Simulation summary

With r2SCAN+rVV10, we obtain for an I atom (bonded to Ti, and to 2 Ir of the surface; one of 2 alike) of intact adsorbed TiI4 on adsorbate-free Ir (111) facet (coverage 0.98 × 10¹⁴ cm⁻²) (remark: partly dissociated, with a bond stretched by over 18%; at best metastable, as a reacted form is lower) an interatomic distance between bonded I and Ti atoms of 3.20 angstrom, a shortest adsorbate–surface I–Ir distance of 2.72 angstrom, a largest I(adsorbate)–Ir(surface) bond distance of 2.76 angstrom and a vertical offset Δz from the highest non-H atom of the pre-adsorption surface of 2.4 angstrom.